Simulation summary

| formula | space group | case | theory | remark | result |
|---|---|---|---|---|---|
| Zr6CN3 | R3 | (20-25) surface | r2SCAN meta-GGA | - | surface energy 2.22 J/m^2 |
| Ac$_3$BC$_2$N | P2/m, No. 10 | (010)-oriented surface | r2SCAN meta-GGA | perhaps lowered by a distortion | surface energy 0.75 J/m^2 |
| ordered Ga$_{1.5}$Al$_{0.5}$O$_3$ | Ia$\bar{3}$, No. 206 | - | r2SCAN meta-GGA | - | ρ 5.71 g cm⁻³; energy above the convex hull of competing phases 37 meV/atom; E$_{coh}$ 5.27 eV per atom |
| Re$_2$W$_3$Ta$_2$Sc$_2$ | P$\bar{3}$m1, No. 164 | - | r²SCAN+rVV10 | - | cell volume per atom 16.8 Å³/atom |